an As vacancy near the interface of pseudomorphic In₀.₅Al₀.₅As on In₀.₅Ga₀.₅As(001) (2.2 Å into the In0.5Al0.5As from interface 1, at a site bonded to 2 Al + 2 In) was studied in HSE06 hybrid DFT (remark: one site in one model; one charge is only metastable; includes a wider rearrangement of the stack; this method missed its lab check; includes rebonding), where its defect transition level above the valence band of In₀.₅Ga₀.₅As for charge -2 → -1, without lattice relaxation after the transition equals 0.74 eV, its relaxation energy after the vertical transition from charge -2 to -1 equals 0.55 eV and its mass-weighted atomic displacement on charge capture or emission, ΔQ (-1/-2) equals 13.2 amu^½ Å.